monoclinic (P21/c) ZrO2 with Na on 6.25% of the cation sites and compensating vacancies on 4.69% of the O sites, stress-free, one quasi-random Zr30Na2O61 cell / r²SCAN+rVV10 / monoclinic angle β 99.1 ° / cell volume divided by the number of cation sites 35.27 Å3
adsorbed SiH₄ on the silicon-terminated (111) surface of CoSi₂ already bearing 1.8 PF₃ per square nanometer, 1.12 nm² of surface per periodic cell / rev-vdW-DF2 (remark: this method missed its lab check on clean surfaces) / ΔE_ads (negative for stable adsorption) -0.25 eV / ΔE_ads relative to the clean surface (positive = weaker adsorption) -0.04 eV
CH₃ adsorbed on tetragonal MoSi₂(110) with mixed Mo/Si termination / RPBE//rev-vdW-DF2 (remark: the same calculation in rev-vdW-DF2 missed its lab check) / ΔE_ads (negative for stable adsorption) -1.48 eV / formation energy with CH₄(g) and H₂(g) as reference states 0.89 eV
clean Ag(111), ordered monolayer of the thiol C11H24OS (R-SH → RS* + ½ H2, R = 11-hydroxyundecyl), packing density 3.97 molecules/nm², 2 per supercell / r²SCAN+rVV10 on rev-vdW-DF2 geometries (remark: this kind of calculation missed its lab check; without the metal adatoms that real thiolates bind; such changes were mostly too negative) / work-function modification Δϕ due to the coating -0.30 eV
dmap adsorbed on Ni-terminated δ-Ni2Si(100) (axes b < a < c) precovered with 15.3 Si per nm², 1.05 nm² cell, dmap: 1-dimethylamino-2-propoxide / rev-vdW-DF2 / sum of net atomic Bader charges over the adsorbate -0.81 e / adsorption-induced work function change -1.14 eV / largest harmonic frequency of the adsorbed species 3054 1/cm
clean Pd(111), recoil ejection of Pd from the surface, one recoil event of 5.729 eV, momentum normal to the surface and toward the vacuum, outermost Pd held to the surface by 9 Pd–Pd bonds, 0.79 nm² cell at 0 K / r²SCAN molecular dynamics / potential energy change ΔV at 159.88 fs along the trajectory 4.79 eV / potential energy change ΔV at 207.88 fs along the trajectory 4.97 eV
reaction Ru(cod)(CO)3* → Ru(cod)(CO)2* + CO* on Ru(0001) precovered with 7.5 NH per nm², 1.59 nm² cell, cod: 1,5-cyclooctadiene / harmonic transition-state theory on optB88-vdW//rev-vdW-DF2 (remark: the same calculation in rev-vdW-DF2 missed its lab check on clean surfaces' barriers; it may split as it lands; the layer has a lower arrangement that the search missed; may be too fast, as any rise to the separated fragments isn't counted) / log₁₀ of the forward rate constant k_f (s⁻¹) at 200 °C 12.5 / log₁₀ of the forward rate constant k_f (s⁻¹) at 300 °C 12.5 / log₁₀ of the forward rate constant k_f (s⁻¹) at 400 °C 12.6
the reaction N2H4* → 2 NH2* on Rh(211) precovered with 1.7 (EtCp) per nm², 1.78 nm² cell / harmonic transition-state theory on optB88-vdW//rev-vdW-DF2 (remark: the same calculation in rev-vdW-DF2 missed its lab check on clean surfaces' barriers; any barrier to entering the layer is left out) / common logarithm of the reaction probability per surface collision from the gas phase at 300 °C, layer blocking not included 0.0